At the r²SCAN+D3(BJ) level, K3Ga3SeS2Te3 in P1 (remark: without LO-TO splitting) shows a maximum zone-center phonon frequency (no LO-TO splitting) of 309 cm⁻¹.
At the r2SCAN meta-GGA level, Hg4ZnSe2Te3 in R3m (-3% biaxial strain in the (11-20) plane) shows a lowest zone-centre optic mode frequency (negative when imaginary) of 13.05 cm⁻¹.